Computed values

MACE-MPA-0 (machine-learned potential) run on tetragonal Hf2RuNi (P4/mmm) (remark: without LO-TO splitting) finished: highest Γ-point phonon frequency = 145 1/cm